DFT results

Q: What does HSE06 give for Cl substituting for O (Cl_O) (next to 2 Nb) in trigonal K₃Nb₂BiO₉ [P3̄m1, #164] (substitution level 1/18) (remark: doubtful: a missing or small moment may come from starting with too little spin, or none)?
A: The calculated ε(lowest unoccupied) − ε(highest occupied) is 0.000 eV.